First-principles data

A Pt-on-Ge substitution in Ge₄Se₃S (No. 2) (chemically ordered alloy, 2i lattice site, coordination shell of 1 S and 2 Se with mean radius 2.53 Å) was studied in DD-RSH-CAM (remark: a charge may not be stable), where its no-phonon line energy for hole trapping by the defect in charge state -1 equals 0.77 eV and its dFC (hole capture, initial charge state -1) equals 0.52 eV.
a single H atom inserted into amorphous Ru₇₂B₂₈ (ZPE-uncorrected, 1.69, 1.70 and 1.78 Å from nearby ruthenium atoms, at the highest TS of one cell's lowest-barrier percolating path) was studied in RPBE on rescaled r²SCAN geometries (remark: the same calculation in r2SCAN missed its lab check on diffusion barriers; for H in metallic glasses such barriers are mostly above the measured ones; a learned potential made the glass), where its activation energy for permeation per atom relative to H₂ gas equals 0.83 eV and its activation barrier for diffusion equals 0.76 eV.